Simulation summary

Q: What does r²SCAN+SOC give for holes in Cu2HgSiS4 (Pmn21) (remark: The undoped crystal's own electrons and holes change the coefficient by 10 μV/K or more up to 10¹⁸ per cm³ at 600 K and up to 10¹⁹ at 900 K, and the second set's often at heavier doping and lower temperature too. Those values, of which some even have their sign reversed, hang on the gap, and on giving electrons and holes the same relaxation time. r2SCAN usually makes a gap too narrow. HSE06 gives these bands a gap of 1.64 eV)?
A: The Seebeck coefficient α for a doping density of 1e+18/cm³ at 300 K is 554 μV/K, the Seebeck coefficient α for a doping density of 1e+19/cm³ at 300 K is 359 μV/K, the Seebeck coefficient α for a doping density of 1e+20/cm³ at 300 K is 188 μV/K and the Seebeck coefficient α for a doping density of 1e+21/cm³ at 300 K is 81 μV/K.